compound, system, theory, remark, result
the reaction AlF* + H* → Al* + HF* on Al/Ni-terminated NiAl(110), -, harmonic transition-state theory on RPBE//rev-vdW-DF2, no saddle was found on the path, "common logarithm of the rate constant of the forward reaction in s⁻¹ per site, at 200 °C and unit coverages -11.5; common logarithm of the rate constant of the forward reaction in s⁻¹ per site, at 300 °C and unit coverages -6.8; common logarithm of the rate constant of the forward reaction in s⁻¹ per site, at 400 °C and unit coverages -3.6"
the reaction N2* → 2 N* on Ru(0001) precovered with 5.9 NH per nm², 1.02 nm² cell, harmonic transition-state theory on r²SCAN+rVV10//rev-vdW-DF2, "the same calculation in rev-vdW-DF2 missed its lab check on clean surfaces' barriers; the barrier may be too high, as the path starts above the reactants' lowest state", "log10(k_1/s⁻¹), forward step, T = 200 °C -9.6; log10(k_1/s⁻¹), forward step, T = 300 °C -5.9; log10(k_1/s⁻¹), forward step, T = 400 °C -3.2; log10 of the backward rate constant in site⁻¹ s⁻¹ at 300 °C and unit coverages -10.2; log10(s_r) at 300 °C, with s_r the reactive sticking coefficient without blocking by the layer -13.6"
the reaction Ir(CH2CHCHCH2)(Cp)* → Ir(CH2CHCHCH2)* + (Cp)* on Ir(111), -, harmonic transition-state theory on rev-vdW-DF2, this method missed its lab check on barriers; the saddle is mainly another motion than the bond's breaking, "log10(k_1/s⁻¹), forward step, T = 200 °C 6.1; log10(k_1/s⁻¹), forward step, T = 300 °C 7.3; log10(k_1/s⁻¹), forward step, T = 400 °C 8.1; log10 of the backward rate constant in site⁻¹ s⁻¹ at 300 °C and unit coverages -18.7; reactive sticking coefficient at 300 °C (log10) -2.0"
elementary step WOF2* + * → WF2* + O* on tetragonal WSi2(112) with Si termination, -, harmonic transition-state theory on r²SCAN+rVV10//rev-vdW-DF2, the same calculation in rev-vdW-DF2 missed its lab check on barriers, "log10(k_1/s⁻¹), forward step, T = 200 °C 1.6; log10(k_1/s⁻¹), forward step, T = 300 °C 3.6; log10(k_1/s⁻¹), forward step, T = 400 °C 5.0; reactive sticking coefficient at 300 °C (log10) 0.0"